First-principles data

At the MACE-MPA-0 (machine-learned potential) level, substitutional Se on the O site (site 3 of 5) in B-type Sc2O3 (1 out of 27) shows an energy of substitution of 5.82 eV. At the BEEF-vdW level, substitutional Ni on the Rh site in VRh (P4/mmm, tetragonal) (1 out of 16) (remark: doubtful: it includes the strain energy of another functional's geometry) shows an energy of substitution of 0.38 eV. At the r²SCAN+rVV10 level, Mg substituting for Nb (12-fold site) in Nb3B2 (P4/mbm) (1 in 18) shows an energy of substitution of 1.56 eV. At the HSE06 level, substitutional P on the Zn site in LiNbO3-type ZnSnO3 (1 out of 8) (remark: doubtful: it includes the strain energy of another functional's geometry) shows an energy of substitution of 3.54 eV. According to PBEsol, substitutional Cd on the Al site (5-fold site) in YAg2Al2 (Cmme, orthorhombic) (1 out of 12) has an energy of substitution of 0.78 eV. According to MACE-MPA-0 (machine-learned potential), substitutional Bi on the Cu site in stannite Cu2ZnGeS4 (I-42m, tetragonal) (1 out of 10) has an energy of substitution of 2.14 eV. According to LDA, substitutional Al on the Pb site in TiPdPb (F-43m, cubic) (1 out of 8) (remark: doubtful: it includes the strain energy of another functional's geometry) has an energy of substitution of -0.34 eV. According to MACE-MPA-0 (machine-learned potential), substitutional Sc on the Ti site in TiAg4 (C2/m, monoclinic) (1 out of 6) has an energy of substitution of -1.27 eV.